Computed values

r2SCAN+rVV10 run on monoclinic BaCuS3 (P2_1) finished: Ba 5p orbital occupancy per atom = 6.0, mean energy of the filled barium 5p states measured from the Fermi level = -12.47 eV, Cu 3d orbital occupancy per atom = 9.6, mean energy of the filled copper 3d states measured from the Fermi level = -2.68 eV, S 3p orbital occupancy per atom = 4.8, mean energy of the filled sulfur 3p states measured from the Fermi level = -3.02 eV
DFT-r2SCAN run on tetragonal Mn2MoNPt (P4/mmm) finished: formation energy = -0.46 eV/atom
DFT-r2SCAN run on cubic Mn2NiS4 (Fd-3m) finished: average volume of nickel atoms by Bader partitioning = 12.7 Å3, average volume of manganese atoms by Bader partitioning = 9.6 Å3, average volume of sulfur atoms by Bader partitioning = 21.5 Å3
r2SCAN+rVV10 run on monoclinic BiHO6Se2 (Cc) finished: Vzz(Bi) = -35.2 ×10²¹ V/m², EFG asymmetry (Bi) = 0.19, magnitude of e²qQ/h at the Bi site = 359 MHz, highest ν_NQR(Bi) = 59.7 MHz, Vzz(H) = 2.80 ×10²¹ V/m², EFG asymmetry (H) = 0.15
DFT-r2SCAN run on Hf2Ru5InB2 (P4/mbm), 99Ru Mössbauer spectrum finished: average Mössbauer isomer shift (IS) referenced to ruthenium metal = -0.28 mm/s
DFT-r2SCAN run on TbMg (Pm-3m) finished: Tb 5d orbital occupancy per atom = 2.6, mean energy of the filled terbium 5d states measured from the Fermi level = -1.11 eV
r2SCAN+rVV10 run on orthorhombic AsSr2Zn (Amm2) finished: elastic constant C11 = 70.7 GPa, elastic constant C12 = 26.9 GPa, elastic constant C13 = 25.4 GPa, elastic constant C22 = 76.5 GPa, elastic constant C23 = 20.4 GPa, elastic constant C33 = 73.5 GPa
DFT-r2SCAN run on monoclinic Al2Pt8Rh (C2/m) finished: unscreened plasma frequency = 3.37 eV, rms band velocity at the Fermi level = 2.73 ×10⁵ m/s, product of resistivity and mean free path = 13.7 ×10⁻¹⁶ Ω m², minimum unscreened plasma frequency = 2.65 eV, highest plasma frequency ωp in any direction = 3.76 eV, product of resistivity and electron mean free path along the most favourable axis = 11.6 ×10⁻¹⁶ Ω m²